Computed values

LDA gives CsLiTlBi in No. 160 (remark: doubtful: it includes the strain energy of another functional's geometry) an E_f of -0.37 eV atom⁻¹.
GGA-PBEsol gives the point defect Mo_{Zn} in LN-type ZnTiO₃ (1 in 8) (remark: doubtful: differences from other cells or methods may come from unequal k-meshes, smearings or other settings) a largest local magnetic moment (spin contribution) of 1.066 μB.
GGA-PBEsol predicts that the point defect Ga_{Cd} in chalcopyrite CdSnAs₂ (1 in 8) has a calculated highest occupied to lowest unoccupied eigenvalue gap of 0.000 eV.
r2SCAN+rVV10 predicts that Mo₃Ag(010) surface in No. 65 (4.3 Å film) has a WF of 4.50 eV.
LDA predicts that the point defect Si_{Ge}⁰ in Ti₂SiGe in No. 47 (32-atom cell, from the pure elements) (remark: doubtful: it includes the strain energy of another functional's geometry) has an energy of formation of -0.09 eV.
SevenNet-l3i5 (machine-learned potential) gives the point defect Zn_{Ga} in SrGaSi in No. 187 (1 in 8) an energy of substitution of -0.06 eV.
GAM gives the point defect Te_{Br} in Cs₂NiBrCl₅ in No. 107 (1 in 4) a net spin magnetic moment per cell of 3.003 μB and a largest local magnetic moment (spin contribution) of 0.670 μB.
PBEsol+D3(BJ) predicts that the (100) surface of RbSnCl3 in P21/m (10.9 Å film) has a conduction band minimum below the vacuum level of 2.63 eV.
LDA gives LaFeSi₂ in No. 11 a density of states within about 0.4 eV of the Fermi energy of 0.560 states/eV per atom.
HSE gives NaAlI₄ in No. 82 a length of lattice vector a of 7.216 Å, a c of 11.45 Å, a mass per unit volume of 3.106 g/cc, an avg. NN distance rNN of 2.646 Å and a minimum interatomic distance of 2.549 Å.
r²SCAN predicts that a neutral Sb interstitial in Zr10AlSnSb4 in C2 (32-atom cell) has a max. displacement of host atoms of 1.232 Å.
GGA-PBEsol gives Y₅CN₄ in No. 166 a B0 of 162 GPa.